DFT results

Cu24As7PoS31I [Cm] | r2SCANh | computed energy band gap: 0.69 eV
GeMoO5 [P4/n, #85] | DFT (r2SCAN) | volumetric mass density: 4.74 g/cm3 | energy relative to competing phases: 56 meV atom⁻¹ | cohesive energy: 5.29 eV per atom